DFT results

According to TASK, Al2AsSb [P3m1] (P = 1.5 GPa) has a calculated direct gap Eg,dir of 1.684 eV.

At the evGW0@r2SCAN level, CaY2SnO6 [R3] (+4.5% biaxial strain parallel to (10-10), zero out-of-plane strain) shows a calculated direct gap Eg,dir of 5.313 eV.

At the PBEsol0 level, Mg2Si2P3As [C2] shows a calculated direct gap Eg,dir of 2.498 eV.

At the TM level, ScIn3AlN5 [R3m] (ε_[1-100] = +1%, uniaxial) shows a calculated direct gap Eg,dir of 0.483 eV.

At the DFT-HSE06 level, orthorhombic LaInO3 shows a calculated direct gap Eg,dir of 4.338 eV.

At the DFT-HSE06 level, InAl3SbAs3 [Pm] shows a calculated direct gap Eg,dir of 1.367 eV.

At the WC level, Mg4ZnO5 [Immm] (at 6 GPa) shows a calculated direct gap Eg,dir of 3.724 eV.

According to GW (G0W0 from HSE06), GaAl3N2P2 [Pm] (+4.5% uniaxial strain along [001]) has a calculated direct gap Eg,dir of 1.942 eV.